* monoclinic Ag2CdSiTeS3 (space group #8): DFT-r2SCAN lattice thermal conductivity in its best direction at 300 K by the Boltzmann equation in r2SCAN 0.67 W/(m K)
* tetragonal CuIn5Se4S4 (space group #111): DFT-r2SCAN lattice thermal conductivity in its best direction at 300 K by the Boltzmann equation in r2SCAN 4.45 W/(m K)
* tetragonal Sc2GeSe (space group #123), temperature: 300: r²SCAN+rVV10 (remark: without scattering by electrons; metallic, and in good metals electrons carry most of the heat; the lattice part leaves out scattering by electrons, so may be too high) lattice thermal conductivity in its best direction at 300 K by the Boltzmann equation in r2SCAN 35.69 W/(m K), mean lattice thermal conductivity with one isotope of each element at 300 K by the Boltzmann equation in r2SCAN 38.70 W/(m K), lattice thermal conductivity along a at 300 K by the Boltzmann equation in r2SCAN 32.89 W/(m K), lattice thermal conductivity along b at 300 K by the Boltzmann equation in r2SCAN 32.89 W/(m K), lattice thermal conductivity along c at 300 K by the Boltzmann equation in r2SCAN 35.69 W/(m K)
* Cd2ZnS3 (space group Cmc21), temperature: 300: DFT-r2SCAN lattice thermal conductivity in its best direction at 300 K by the Boltzmann equation in r2SCAN 9.33 W/(m K), mean lattice thermal conductivity with one isotope of each element at 300 K by the Boltzmann equation in r2SCAN 9.13 W/(m K), share of the heat-carrying phonons' scattering that is by four-phonon collisions at 300 K by the Boltzmann equation in r2SCAN 22.3 %, free path beyond which half of the heat is carried at 300 K by the Boltzmann equation in r2SCAN 174.3 nm, lattice thermal conductivity along a at 300 K by the Boltzmann equation in r2SCAN 8.17 W/(m K), lattice thermal conductivity along b at 300 K by the Boltzmann equation in r2SCAN 8.95 W/(m K)
* rhombohedral K3SbSe4 (space group #161): r²SCAN+rVV10 lattice thermal conductivity in its best direction at 300 K by the Boltzmann equation in r2SCAN 0.35 W/(m K), rise in the lattice thermal conductivity in r2SCAN with dispersion forces at 300 K with one isotope of each element 0.9 %
* tetragonal Ca2ZnN2 (space group #139): DFT-r2SCAN lattice thermal conductivity in its best direction at 300 K by the Boltzmann equation in r2SCAN 14.91 W/(m K)
* monoclinic Na2Sn(C2O4)2 (space group #15): DFT-r2SCAN lattice thermal conductivity in its best direction at 300 K by the Boltzmann equation in r2SCAN 1.07 W/(m K)
* cubic TiOSe (space group #198): DFT-r2SCAN lattice thermal conductivity in its best direction at 300 K by the Boltzmann equation in r2SCAN 7.84 W/(m K)